Calculated properties

crystal  symmetry  theory  formation enthalpy [eV atom⁻¹]
tetragonal Mn$_{2}$MgCa$_{2}$O$_{2}$N$_{2}$  I4/mmm  DFT (r2SCAN)  -1.59